DFT results

When NF3 adsorbed on bare α-Al2O3(0001) (coverage 0.73 per nm², intact) is calculated with r2SCAN+rVV10 (remark: not checked against measurements; at best metastable, as a reacted form is lower in r2SCAN+rVV10), the E_ads (negative for stable adsorption) is -0.60 eV.

We ran r2SCAN+rVV10 on H2S on clean Ir(111) (molecular adsorbate, areal density 0.98 nm⁻²) (remark: this method missed its lab check; at best metastable, as a reacted form is lower in r2SCAN+rVV10) and found that its E_ads (negative for stable adsorption) is -1.22 eV.

When HBr/a-Si3N4 (4.3 NH2 nm⁻², 4.3 NH nm⁻²) (molecular adsorbate, areal density 0.86 nm⁻²) is calculated with ωB97M-V//r2SCAN+rVV10 (remark: not checked against measurements; one small patch, and a learned potential made the glass; the surface is metastable, as it has a lower form; at best metastable, as a reacted form is lower in r2SCAN+rVV10), the E_ads (negative for stable adsorption) is -0.33 eV.

We ran rev-vdW-DF2 on 1,2,4-triazole adsorbed on bare Ru(0001) (coverage 0.99 per nm², intact) (remark: the same calculation in r2SCAN+rVV10 missed its lab check) and found that its E_ads (negative for stable adsorption) is -1.33 eV.

We ran RPBE//rev-vdW-DF2 on Al(C2H5)Cl2 adsorbed on NiAl(110) exposing both Al and Ni atoms (remark: the same calculation in rev-vdW-DF2 missed its lab check) and found that its adsorption energy (negative values indicate binding) is -0.59 eV and its formation energy ΔEf with respect to solid aluminum and gaseous CH4, HCl and H2 is -1.09 eV.

When SiH3(NMe2) adsorbed on Si(100)-(2×1), with one NH2 and one H on each dimer, and every NH2 on the same side of the row (molecular adsorbate, areal density 0.85 nm⁻²) is calculated with HSE06-D3//r2SCAN+rVV10 (remark: not checked against measurements), the E_ads (negative for stable adsorption) is -0.47 eV.

When HCOOH* on C-precovered Rh(111), 4.0 C nm⁻² (1.01 nm² surface supercell) is calculated with r2SCAN+rVV10//rev-vdW-DF2 (remark: the same calculation in rev-vdW-DF2 missed its lab check on clean surfaces; the slab's lower magnetic state isn't used), the adsorption energy (negative values indicate binding) is -1.00 eV.

We ran r2SCAN+rVV10//rev-vdW-DF2 on HI adsorbed on Mo(110) precovered with 10.7 O per nm² (1.12 nm² cell) (remark: the same calculation in rev-vdW-DF2 missed its lab check on clean surfaces; the layer has a lower arrangement that the search missed) and found that its adsorption energy (negative values indicate binding) is -0.91 eV.

We ran RPBE-D3//r2SCAN+rVV10 on C2H6 adsorbed on amorphous SiO2 with 4.1 Si-CH3 per nm² (coverage 0.69 per nm², intact) (remark: not checked against measurements; one small patch, and a learned potential made the glass) and found that its E_ads (negative for stable adsorption) is -0.37 eV.

When adsorbed MoOI2 on Si-terminated Mo5Si3(110) is calculated with RPBE//rev-vdW-DF2 (remark: the same calculation in rev-vdW-DF2 missed its lab check), the adsorption energy (negative values indicate binding) is -2.92 eV and the formation energy ΔEf with respect to solid molybdenum and gaseous HI, H2O and H2 is -2.49 eV.

When acetylacetone (enol) adsorbed on hydroxylated monoclinic HfO2(-111), with 2.3 terminal OH, 2.3 bridging OH and 2.3 H2O per nm² (coverage 0.76 per nm², intact) is calculated with r2SCAN+rVV10 (remark: not checked against measurements; at best metastable, as a reacted form is lower in r2SCAN+rVV10), the E_ads (negative for stable adsorption) is -1.25 eV.

We ran RPBE//rev-vdW-DF2 on SiH3OCH(CH2N(CH3)2)(CH3) adsorbed on Ni/Si-terminated NiSi(010) (axes b < a < c) (remark: the same calculation in rev-vdW-DF2 missed its lab check) and found that its adsorption energy (negative values indicate binding) is 0.30 eV and its ΔE_form against gas-phase CH4, NH3, H2O, SiH4 and H2 is 5.56 eV.

We ran RPBE//rev-vdW-DF2 on adsorbed SiBrCl3 on Si-terminated NbSi2(10-12) (remark: the same calculation in rev-vdW-DF2 missed its lab check) and found that its adsorption energy (negative values indicate binding) is 0.23 eV and its formation energy ΔEf with respect to gaseous HCl, SiH4, HBr and H2 is -2.48 eV.

When the OH/m-ZrO2(-111) adsorption system, fluorinated surface with 18.0 fluorine atoms/nm² (molecular adsorbate, areal density 0.75 nm⁻²) is calculated with rev-vdW-DF2//r2SCAN+rVV10 (remark: not checked against measurements; the surface is metastable, as it has a lower form), the E_ads (negative for stable adsorption) is -0.79 eV.

When Ru(C6H6)(chd) adsorbed on Ru/Si-terminated CsCl-type RuSi(110) (chd: 1,3-cyclohexadiene) is calculated with RPBE//rev-vdW-DF2 (remark: the same calculation in rev-vdW-DF2 missed its lab check), the adsorption energy (negative values indicate binding) is 0.45 eV and the formation energy w.r.t. Ru(s) + CH4(g) + H2(g) is 15.78 eV.

We ran r2SCAN+rVV10//rev-vdW-DF2 on MoBr4 adsorbed on Si-terminated Mo3Si(110) (remark: the same calculation in rev-vdW-DF2 missed its lab check) and found that its adsorption energy (negative values indicate binding) is -3.33 eV and its formation energy w.r.t. Mo(s) + HBr(g) + H2(g) is -4.55 eV.